Crystal  Space group  Case  Method  Remark  Formation enthalpy [eV]
InLiO  P4/mmm, no. 123  neutral interstitial In, 24-atom cell, from the pure elements  rev-vdW-DF2  doubtful: it includes the strain energy of another functional's geometry  0.95
WC-type zirconium monotelluride  -  neutral interstitial Te, 36-atom cell, Te-rich  PET-MAD-S 1.6 (machine-learned potential)  -  4.61
half-Heusler MnPtSb  -  neutral interstitial Sb, 24-atom cell, from the pure elements  GGA-PBE  -  2.11
In2GaAs3  I-4m2  neutral In vacancy, 30-atom cell, from the pure elements  GGA-PBEsol  -  3.08
GeSiO4  Cmmm  neutral O vacancy (next to 2 Ge and 1 Si), 24-atom cell, from the pure elements  MACE-MPA-0 (machine-learned potential)  -  5.09
HfTiO4  Pmn21  neutral Hf vacancy, 24-atom cell, from the pure elements  vdW-DF2  doubtful: the cell isn't fully relaxed  16.45
Cd8SSeTe6  Pmm2, no. 25  neutral missing Cd atom (next to 2 Se and 2 Te), 32-atom cell, from the pure elements  PET-OMat-S+D3(BJ) (machine-learned potential)  -  2.29
Sn3GeO8  C2/m, no. 12  neutral Ge on the Sn site (site 1 of 2), 36-atom cell, from the pure elements  PBE+D3(BJ)  doubtful: it includes the strain energy of another functional's geometry  0.45
InGa3TeSe3  P3m1, no. 156  neutral missing Ga atom (next to 1 Ga and 3 Se), under -0.75% of biaxial strain in the (0001) plane (on the ordered crystal's own axes), 32-atom cell, from the pure elements  PBE+D3(BJ)  -  1.36
hexagonal Sc3In  P63/mmc, no. 194  neutral interstitial Sc, 24-atom cell, In-rich  GGA-PBE  -  3.23
GeO2  Pa-3  neutral O vacancy, 24-atom cell, O-rich  GGA-PBEsol  -  3.97
WIr3O8  Immm, no. 71  neutral N interstitial, 24-atom cell, from the pure elements  TPSS  doubtful: it includes the strain energy of another functional's geometry  3.40
SnO  Pmn21  neutral Sn vacancy, under +2.4% of biaxial strain in the (010) plane, 32-atom cell, Sn-rich  MACE-MPA-0 (machine-learned potential)  doubtful: it includes the strain energy of another functional's geometry  1.49
InAlN2  P3m1  neutral N vacancy (next to 3 Al and 1 In), 36-atom cell, from the pure elements  GGA-PBE  doubtful: it includes the strain energy of another functional's geometry  4.07
dhcp palladium  P63/mmc, no. 194  neutral H interstitial, 36-atom cell, from the pure elements  GGA-PBEsol  -  -0.28
MgAg2Al  Fm-3m, no. 225  neutral Ag on the Mg site, 32-atom cell, from the pure elements  GGA-PBE  doubtful  0.41
InGaZnO4  Imma  neutral O vacancy (next to 2 Ga, 1 In and 1 Zn), 28-atom cell, from the pure elements  GGA-PBEsol  -  4.26
RuPdSi4  R-3m  neutral Ru vacancy, 24-atom cell, from the pure elements  GGA-PBE  doubtful: it includes the strain energy of another functional's geometry  1.40
GeSi3  P3m1, no. 156  neutral missing Si atom (site 2 of 9), 48-atom cell, Si-rich  GGA-PBE  doubtful: it includes the strain energy of another functional's geometry  2.09
Sn2S3Se  P3m1, no. 156  neutral interstitial Sn, 24-atom cell, from the pure elements  DFT-LDA  -  0.64
GaAl2PAs2  P3m1, no. 156  neutral As on the Ga site, 24-atom cell, from the pure elements  GGA-PBEsol  doubtful  2.03
Ba2HfZrO6  P4/mmm  neutral Li interstitial, 30-atom cell, from the pure elements  r²SCAN  doubtful: it includes the strain energy of another functional's geometry  2.16
Hf2Zr2C3N  R-3m  neutral Hf vacancy, 32-atom cell, from the pure elements  r²SCAN  -  7.06
InAlO3  P63/mmc, no. 194  neutral In on the Al site, 30-atom cell, from the pure elements  GGA-PBEsol  -  3.88